Computed values

When an In atom (neighbours O at 2.19, 2.20, 2.21, 2.22, 2.24 and 2.33 Å; nearest metal Zn at 3.02 Å; 4.65 Å from the defect) at an O vacancy (charge +1; the missing O was bonded to 3 In and 1 Zn; nearest metals In at 2.2 Å, In at 2.2 Å, Zn at 2.7 Å, In at 2.8 Å and Zn at 3.7 Å) in amorphous InGaZnO_x (In/Ga/Zn molar ratio 10/1/1) is calculated with LAK on r²SCAN geometries (remark: not checked against measurements; a learned potential made the glass; the isotropic part lacks core polarization; this form is never the stable one in HSE06), the isotropic part of the ¹¹⁵In hyperfine tensor is 114 MHz, the A_min(¹¹⁵In) (hyperfine principal value of smallest magnitude) is 108 MHz, the ¹¹⁵In A-tensor principal value (middle by absolute value) is 109 MHz and the principal hyperfine parameter Aii of ¹¹⁵In (largest in magnitude) is 126 MHz.
When an In atom (neighbours O at 2.01, 2.06, 2.13 and 2.13 Å; nearest metal In at 3.17 Å; 2.3 Å from the defect) at an O vacancy (charge +1; the missing O was bonded to 2 In and 1 Zn; nearest metals Zn at 1.9 Å, In at 2.3 Å, In at 2.5 Å, Ga at 3.1 Å and Ga at 3.8 Å) in reduced-density amorphous InGaZnO4 (ρ = 5.24 g cm⁻³) is calculated with LAK on r²SCAN geometries (remark: not checked against measurements; a learned potential made the glass; the isotropic part lacks core polarization; this form is never the stable one in HSE06), the isotropic part of the ¹¹⁵In hyperfine tensor is 269 MHz, the A_min(¹¹⁵In) (hyperfine principal value of smallest magnitude) is 260 MHz, the ¹¹⁵In A-tensor principal value (middle by absolute value) is 260 MHz and the principal hyperfine parameter Aii of ¹¹⁵In (largest in magnitude) is 286 MHz.